DFT results

| formula | symmetry | case | method | remark | result |
|---|---|---|---|---|---|
| 2H-Se2W | P63/mmc | neutral W monovacancy, supercell of 24 atoms, under tungsten-rich conditions | PBE+D3(BJ) | - | formation energy 4.83 eV |
| AlN | - | sheet | PBEsol | - | valence band maximum below the vacuum level 5.32 eV |
| Au2S | Pn-3m | neutral S interstitial, 24-atom cell | PBE | - | calculated largest gap near E_F 0.539 eV; calculated HOMO-LUMO gap 0.000 eV |
| pyrite-type Bi2Pt | - | (001) face, 13.4 Å thick | SevenNet-0 (machine-learned potential) | - | surface energy γ 0.27 J m-2 |
| B4PN3 | P-43m | neutral P vacancy, 64-atom cell | PBE | - | mean radial displacement of the defect's first coordination shell (positive outward) -0.064 Å; max. displacement of host atoms 0.072 Å |
| AuInSn2 intermetallic | P4/mmm | - | PET-OMat-S (machine-learned potential) | - | formation energy from the elements -0.08 eV atom⁻¹ |
| Cl5Cs2IPbSn | Pmmm | - | PBEsol | doubtful: it includes the strain energy of another functional's geometry | formation energy from the elements -1.41 eV atom⁻¹ |
| AgAsO2 | C2 | (001) face, 18.9 Å thick | HSE06@PBE | - | calculated band gap 3.48 eV |
| Al4In2Se3Te3 | - | 2D form | PBE+D3(BJ) | doubtful: it includes the strain energy of another functional's geometry | mixing enthalpy ΔH_mix with respect to In2TeSe and Al2TeSe in the same 2D structure 2.244 meV per atom |
| tin platinum sulfide (SnPt2S6) | C2/m | 2D form, 2 layers thick | r2SCAN+D3(BJ) | - | calculated band gap 1.54 eV |
| pyrite-type Se2Zn | Pa-3 | (110) face, 9.0 Å thick | HSE06@PBE | - | valence band maximum below the vacuum level 5.80 eV |
| Pb3S2Se | Immm | (001) face, 6.3 Å thick | PBE | doubtful: it includes the strain energy of another functional's geometry | surface energy γ 0.56 J m-2 |
| GeSi3Ti2 | C2 | (100) face, 8.5 Å thick | PBEsol | - | electron work function 4.28 eV |
| Cr | Im-3m | (001) face, 8.5 Å thick | r2SCAN | doubtful | density of states within about 0.2 eV of the Fermi energy 1.231 states/eV per atom |
| In4GaAs4Sb | R3m | (11-20) surface, 4.3 Å film | LAK | doubtful: it includes the strain energy of another functional's geometry | surface energy γ 0.44 J m-2 |
| gallium scandium aluminum phosphide (Ga3Sc2AlP6) | P31m | - | r2SCAN+rVV10 | - | calculated band gap 1.75 eV |